| crystal | symmetry | system | method | thermopower at n = 10¹⁹ cm⁻³ and T = 600 K within the constant scattering time approximation [uV/K] | S (p = 10¹⁹ cm⁻³, T = 600 K, constant τ) [uV/K] |
|---|---|---|---|---|---|
| TlSe-type TlInSe$_2$ | - | temperature: 600, doping: 19 | a constant relaxation time in r2SCAN with spin-orbit coupling | -306 | 314 |
| Na2CuSb | Cmcm | temperature: 600, doping: 19 | a constant relaxation time in r2SCAN | -329 | 414 |
| Rb2AuBi | Cmcm | temperature: 600, doping: 19 | a constant relaxation time in r2SCAN | -310 | 539 |
| orthorhombic K$_2$AgBi | Cmcm | temperature: 600, doping: 19 | a constant relaxation time in PBEsol | -197 | 582 |